At the DFT (PBEsol) level, WAlSe3S (space group Amm2) (remark: doubtful: the cell and its end members may not have kept one structure) shows an excess enthalpy over a mechanical mixture of Cmmm WAlS$_4$ and Cmmm WAlSe$_4$ of -23.01 meV atom⁻¹.
At the DFT (r2SCAN) level, orthorhombic WAlSeS$_3$ (space group Amm2, No. 38) (remark: doubtful: the cell and its end members may not have kept one structure) shows an excess enthalpy over a mechanical mixture of Cmmm WAlS$_4$ and Cmmm WAlSe$_4$ of 8.163 meV atom⁻¹.